Simulation summary

RhHfP (space group Pnma), +3% biaxial strain in the (001) plane | r2SCAN+SOC (remark: doubtful) | near-Fermi-level density of states (DOS, window half-width ≈ 0.4 eV): 0.208 states/eV per atom
MgCd2SnO4 (space group Imm2) | DFT-HSE06 | theoretical band gap: 1.08 eV
Ag3RbBr6 (space group Cmmm), on the lattice of RbAg3Cl6 | DFT-r2SCAN | near-Fermi-level density of states (DOS, window half-width ≈ 0.2 eV): 0.308 states/eV per atom
Cs2SiH6 (space group Fm-3m) | DFT-HSE06 | V/N: 17.3 A^3/atom